DFT results

Task: estimate the HSE06 on r2SCAN geometries result for β-Ga2O3 (C2/m) with Re on 8.33% of the Ga sites (3.2×10²¹ cm⁻³) (periodic array of neutral dopants, site beside 6 O, at the undoped r2SCAN lattice, no spin-orbit coupling) (remark: not checked against measurements; other states lie between the host-like edges).
Answer: calculated doped-supercell band gap (filled to empty bands, sampled k-points) 0.274 eV

Q: What does HSE06 on r2SCAN geometries give for the P-4m2 phase of Si3Ge with selenium substituted for 6.25% of its germanium atoms (7.5×10²⁰ dopants per cm³) (ordered alloy, neutral dopants in a periodic supercell, undoped r2SCAN lattice parameters, without SOC) (remark: not checked against measurements; a negative gap means that bands overlap; its carriers are neither clearly free nor bound)?
A: The calculated doped-supercell band gap (filled to empty bands, sampled k-points) is -0.061 eV.